Computed values

crystal; space group; functional; result; lab value
SnGaAgSe4; #82; AMSET without the carriers' screening of phonons (r2SCAN's bands fitted to HSE06's, with spin-orbit coupling); "Fröhlich scattering fraction for electrons in the impurity-free crystal at 900 K 94 %; ratio of the maximum n-type power factor along the best axis to the worst-axis power factor at the same carrier concentration (AMSET, 900 K) 1.7; peak n-type thermoelectric power factor S²σ at 900 K along the most favorable axis, from AMSET 6.3 μW/(cm K²); electrical conductivity at an electron concentration of 10¹⁹ cm⁻³ and 900 K (AMSET) 88 S/cm; electron mobility at n = 10¹⁹ cm⁻³ and 900 K (AMSET) 55 cm2/V·s"; -
TlIn5S8; Cm; r2SCAN+rVV10; mean atomic volume 23.5 Å³ per atom; -
MgCdTeSe; R3m; Meep, on r2SCAN with the gap of HSE06; "wire-grid polarization extinction ratio (PER) at 193 nm 27.7 dB; optical transmittance of the wire grid at a wavelength of 193 nm 28 %"; -
spinel magnesium orthogermanate; -; ensemble Monte Carlo (on r2SCAN's valleys corrected by HSE06); "electron velocity roll-off from the peak field Ep to 2E_p 24 %; peak drift velocity vp of electrons 2.38 10⁷ cm/s; electric field to reach 90% of the maximum electron drift velocity 540 kV/cm; electron drift mobility in the field direction from Monte Carlo simulation 290 cm2/V·s; field strength at which the electron drift velocity vd peaks 780 kV/cm; average electron energy at 300 kV/cm 0.088 eV"; -
ZrSc2N3; #71; r2SCAN with the coupling to phonons; γ (r2SCAN, with SOC correction if any) 3.62 mJ/(mol K²); -
GaNbSi; #63; r2SCAN; net magnetic moment μ 0.00 μB/atom; -
Rb2Te2; #55; r2SCAN+rVV10; net magnetic moment μ 0.00 μB/atom; -
Ga4Nb2C5; #166; Meep, on r2SCAN; "wire-grid PER at 365 nm 23.0 dB; transmittance of the wire-grid polariser at a wavelength of 365 nm 68 %"; -
Al2Te4O11; P21/c; r2SCANh; enthalpy of formation -1.72 eV atom⁻¹; -
La6N5; #12; r2SCAN+rVV10; mean atomic volume 20.1 Å³ per atom; -
Sc2Ba3O5Cl2; #139; HSE06, with r2SCAN's spin-orbit correction; calculated absorber energy bandgap (Eg) in the photodiode 5.20 eV; -
half-Heusler titanium nickel tin; -; HSE06; "HSE06 lattice thermal conductivity in the a direction at 300 K from the phonon BTE 17.89 W/m-K; κL along b at 300 K (BTE, HSE06) 17.89 W/m-K; lattice part of the thermal conductivity parallel to c at 300 K (Boltzmann transport theory, HSE06 hybrid DFT) 17.89 W/m-K; phonon mean free path at which the normalized cumulative κL reaches 0.5 (BTE with HSE06, T = 300 K) 112.2 nm; average isotopically pure lattice thermal conductivity at 300 K (BTE, HSE06) 18.89 W/m-K; proportion of heat-carrying phonon scattering due to 4-phonon interactions at 300 K (Peierls-Boltzmann equation, HSE06 hybrid functional) 3.0 %"; thermal conductivity 6.9 W/(m K) (half-Heusler, 298 K, cast, lattice part, electronic part subtracted by Wiedemann-Franz), thermal conductivity 9.3 W/(m K) (half-Heusler, 298 K)